First-principles data

TiSi4C5 [Imm2] by r2SCAN → effective mass of electrons 0.39 m₀
Cs2NaTa3O9 [P-3m1] by PBEsol → effective mass of electrons 0.43 m₀
Sr2LuPO6 [Fm-3m, #225] by r2SCAN → effective mass of electrons 0.77 m₀
NaAg4Br5 [I4/mmm] by GFN1-xTB (tight binding) → effective mass of electrons 0.56 m₀
In2Al5P7 [I-4m2, #119] by PBEsol → effective mass of electrons 0.37 m₀
ordered Ga0.5Al0.5Sb [Pmn21, #31] by r²SCAN+D4+SOC → effective mass of electrons 0.16 m₀
In4AlGaN6 [Pm, #6] by HISS → effective mass of electrons 0.18 m₀
KAgAu2Se2 [C2/m] by HLE16 → effective mass of electrons 0.62 m₀